Calculated properties

Q: What does DFT-r2SCAN give for the Cd_Ga defect (16-fold site) in Y₇Ga₃N₂ (P2/m) (site fraction 1/6)?
A: The a-axis length is 4.764 angstrom, the lattice parameter b is 4.635 angstrom, the c-axis length is 12.17 angstrom, the average distance from the dopant site to its 16 nearest neighbors is 3.549 angstrom and the change in average atomic volume is 0.298 %.

Q: What does MACE-MPA-0 (machine-learned potential) give for the (100) MnNiCu₂ surface (I4/mmm) (t_film = 5.3 Å)?
A: The E_surf is 1.65 J/m^2.